Calculated properties

crystal  symmetry  case  method  remark  result  experiment
CdMnTi2O6  R3  -  MACE-MPA-0 (machine-learned potential)  -  lowest optical phonon at the zone centre (negative if imaginary) 126.8 cm⁻¹  -
hafnium titanate  I-4m2  +1.5% shear strain between [110] and [001]  PBE  doubtful: the cells may differ in a second way, such as a distortion that only some of them made, so their differences needn't come from the stated change  lowest optical phonon at the zone centre (negative if imaginary) 85.72 cm⁻¹; mean electronic relative permittivity 5.122; long-wavelength refractive index (mean over directions) 2.263  HfTiO4 (orthorhombic, Pbcn): refractive index 2.2 (film, at 550 nm, annealed, XPS Hf:Ti 0.38:0.62)
GeBi2Te4  -  nanosheet, -1% biaxial strain in its plane  PBEsol  -  lowest optical phonon at the zone centre (negative if imaginary) 31.92 cm⁻¹  -
Si3C5  P-43m  -  r2SCAN  -  lowest optical phonon at the zone centre (negative if imaginary) 394.9 cm⁻¹  -